Ga₀.₅₆₂₅Al₀.₄₃₇₅N/In₀.₁₂₅Al₀.₃₇₅Ga₀.₅N grown on GaN(0001) | HSE06 + SOC (remark: this method failed a lab check: barrier for holes) | valence-band edge of the first layer above that of the second layer -0.113 eV
La₃InO₆ (space group Cmc2₁), interstitial O, growth conditions most conducive to defect formation | r²SCAN with HSE06 band edges | defect formation energy of the +2 charge state for EF at the valence band edge 0.15 eV
CaIrIn (space group Pnma) | r2SCAN | Ir quadrupolar coupling magnitude 180 MHz | highest-frequency Ir NQR line 102 MHz
ordered Ga₀.₈Al₀.₂Sb (space group R3m), mobile holes (h⁺) | HSE06 + SOC | maximum PF/τ at 900 K 26 ×10¹⁰ W/(m K² s)